{"compound": "cesium cadmium gold telluride (CsCdAuTe2)", "space_group": "Cmme", "method": "r2SCAN+rVV10", "main component Vzz of the EFG tensor at Au [×10²¹ V/m²]": -45.9, "Au-site field-gradient asymmetry parameter": 0.35, "magnitude of the Au quadrupole coupling constant [MHz]": 607, "maximum gold nuclear quadrupole resonance (NQR) frequency [MHz]": 309}
{"compound": "Hf2FeAu intermetallic", "space_group": "P4/mmm", "method": "DFT (r2SCAN)", "main component Vzz of the EFG tensor at Hf [×10²¹ V/m²]": 2.57, "magnitude of the Hf quadrupole coupling constant [MHz]": 210, "maximum hafnium nuclear quadrupole resonance (NQR) frequency [MHz]": 44.9}
{"compound": "scandium platinum germanide (ScPt2Ge)", "space_group": "Cmcm", "method": "DFT (r2SCAN)", "main component Vzz of the EFG tensor at Pt [×10²¹ V/m²]": 18.7, "Pt-site field-gradient asymmetry parameter": 0.64}
{"compound": "Au1 O1 P2 Pr2", "space_group": "C2/m", "method": "DFT (r2SCAN)", "main component Vzz of the EFG tensor at Au [×10²¹ V/m²]": 55.2, "Au-site field-gradient asymmetry parameter": 0.33, "magnitude of the Au quadrupole coupling constant [MHz]": 730, "maximum gold nuclear quadrupole resonance (NQR) frequency [MHz]": 372, "O-site field-gradient asymmetry parameter": 0.35}
{"compound": "Ir4InB4", "space_group": "P42/n", "method": "DFT (r2SCAN)", "main component Vzz of the EFG tensor at Ir [×10²¹ V/m²]": 16.9, "Ir-site field-gradient asymmetry parameter": 0.83, "magnitude of the Ir quadrupole coupling constant [MHz]": 333, "maximum iridium nuclear quadrupole resonance (NQR) frequency [MHz]": 185}
{"compound": "Y3Ni2AuIn3 intermetallic", "space_group": "P-62m", "method": "DFT (r2SCAN)", "main component Vzz of the EFG tensor at Au [×10²¹ V/m²]": 13.3, "Au-site field-gradient asymmetry parameter": 0.00, "magnitude of the Au quadrupole coupling constant [MHz]": 176, "maximum gold nuclear quadrupole resonance (NQR) frequency [MHz]": 88.1}
{"compound": "Ca3Pd3Pt intermetallic", "space_group": "Cmcm", "method": "DFT (r2SCAN)", "main component Vzz of the EFG tensor at Pt [×10²¹ V/m²]": 18.1, "Pt-site field-gradient asymmetry parameter": 0.83}
{"compound": "IrPd3Ge2", "space_group": "Ibam", "method": "DFT (r2SCAN)", "main component Vzz of the EFG tensor at Ir [×10²¹ V/m²]": 14.8, "Ir-site field-gradient asymmetry parameter": 0.90, "magnitude of the Ir quadrupole coupling constant [MHz]": 292, "maximum iridium nuclear quadrupole resonance (NQR) frequency [MHz]": 165}